Simulation summary

ZrGeSSe₃ (Cmc2₁, orthorhombic) by r²SCAN+D3(BJ) -> lattice constant a 3.697 Å, lattice constant b 14.87 Å, lattice constant c 10.45 Å
Hf2Al (I4/mcm), (100) surface, 16.9 Å film by BLYP -> work function 2.58 eV
CsFeF4 (P4/nmm) by PBEsol+DMFT (remark: not the ground state) -> largest lasting moment of a d shell in the paramagnet 4.799 μB, largest instantaneous moment of a d shell 4.818 μB
Mg₂Pd₅Ag₃Au₂ (Cm, monoclinic) by SevenNet-l3i5 (machine-learned potential) -> transverse speed of sound in a polycrystal 1.803 km/s, elastic Debye temperature 236.5 K
In₄NP₂As (Pmm2, orthorhombic), Sb atom occupying a N lattice site (Sb_N), site fraction 1/4 by r²SCAN -> lattice constant a 4.110 Å, lattice constant b 8.252 Å, lattice constant c 5.792 Å, mean distance from the doped site to its 4 nearest neighbours 2.772 Å, change in volume per atom 5.032 %
Cs2TiP2 (Ibam), neutral Cs vacancy, 30-atom cell by DFT-LDA -> computed widest gap near the Fermi level 0.384 eV, computed gap between filled and empty levels 0.000 eV
In2AlAsSb2 (I-4m2), (100) surface, 6.6 Å film by GGA-PBEsol -> surface energy 0.56 J/m2
Sc₄SiPS₂, thin (100)-oriented layer, approx. thickness 10 Å, Al instead of the outermost Sc by GGA-PBEsol (remark: doubtful) -> density of states within about 0.2 eV of the Fermi level 0.256 states/eV per atom
Ga2NAs (R3m), (11-20) surface, 5.4 Å film by r²SCAN -> computed band gap 0.61 eV
Ag₂Te₃ (Immm, orthorhombic), (001)-oriented surface, 5.0-Å-thick slab by MS-B86bl (remark: doubtful: it includes the strain energy of another functional's geometry) -> surface energy 0.20 J/m2
stannite copper cadmium tin selenide (I4̄2m, tetragonal) by r²SCAN -> lattice constant a 5.857 Å, lattice constant c 11.46 Å [experiment: a = 5.826 Å (tetragonal)]
CsO₂Cl (Cmcm, orthorhombic), (100)-oriented surface, 16.2-Å-thick slab by r²SCAN -> ionization potential 4.95 eV